Crystal & System & Theory & Remark & Binding energy of occupied level 7 counted down from the HOMO, degenerate levels counted once [eV] & Binding energy of occupied level 8 counted down from the HOMO, degenerate levels counted once [eV] & Binding energy of occupied level 9 counted down from the HOMO, degenerate levels counted once [eV] & Binding energy of occupied level 10 counted down from the HOMO, degenerate levels counted once [eV] & Binding energy of occupied level 11 counted down from the HOMO, degenerate levels counted once [eV] & Binding energy of occupied level 12 counted down from the HOMO, degenerate levels counted once [eV] \\
\hline
gaseous Mo(CO)5(PF3) & name: pentacarbonyl(trifluorophosphine)molybdenum & G0W0@ωB97X-D3(BJ)//ωB97X-D3(BJ) & not checked against measurements & 15.9 & 16.1 & 16.2 & 16.4 & 17.5 & 18.6 \\
gaseous CH2NHMe & name: methylaminomethyl radical & G0W0@ωB97X-D3(BJ)//ωB97X-D3(BJ) & not checked against measurements & 15.7 & 17.2 & 20.3 & 20.9 & 23.0 & 28.7 \\